{"formula": "Cs₂ZrClBr₅", "sg": "No. 107", "xc": "vdW-DF-cx", "volume [Å³ per atom]": 33.8}
{"formula": "ordered Hf₀.₂Zr₀.₈SeTe", "sg": "No. 156", "xc": "r²SCAN+rVV10", "volume [Å³ per atom]": 28.4}
{"formula": "TaPd₂Ni", "sg": "No. 139", "xc": "HSE06", "volume [Å³ per atom]": 14.1}
{"formula": "CdB₂GeO₆", "sg": "No. 148", "xc": "PBEsol", "volume [Å³ per atom]": 9.7}